| Crystal | Space group | Case | Functional | Remark | Result | measured |
|---|---|---|---|---|---|---|
| orthorhombic Al3CrO6 | Cmc21 | - | r²SCAN+U | - | E_f -3.1 eV per atom | - |
| rhombohedral RbTl4Br5 | R-3m | - | r²SCAN+rVV10 | - | magnetic moment per atom 0.0 μB/atom | - |
| monoclinic Sr2ZrNbO6 | P21/c | u: 3.2, j: 0.29, bands: r2scan, kelvin: 600 | r²SCAN+DMFT on the frontier bands at 600 K with U = 3.2 eV and J = 0.29 eV | - | single-axis instantaneous local moment (frontier-band DMFT) 1 μ_B | - |
| orthorhombic Sr2CaSnSe4 | Cmmm | - | r²SCAN+rVV10 | - | volume 29 Å^3/atom | - |
| monoclinic CuCoF6 | C2/m | - | r²SCAN+U | - | magnetic moment per atom 0.8 μB/atom | - |
| monoclinic RbMn2AlO6 | P2/m | - | r²SCAN+rVV10 | the magnetic order is undecided | largest site-resolved magnetic moment 2.55 μ_B; saturation magnetization 0.50 T; FM stabilisation energy against the most favourable competing order 0.0 meV per magnetic atom | - |
| hexagonal YAs | P63/mmc | ISPIN = 1 | PBE | - | crystallographic density D_x 5.31 g/cc; E_coh 5.00 eV per atom; density of states at the Fermi level 0.11 per eV per atom | YAs (Fm-3m): cohesive energy 1043 kJ/mol (heats of formation); YAs (cubic, Fm-3m): density 5.59 g/cm³ |
| rhombohedral perovskite LaAlO3 | - | - | HSE06 | - | calculated min. direct gap 5.37 eV | band gap 5.6 eV (perovskite) |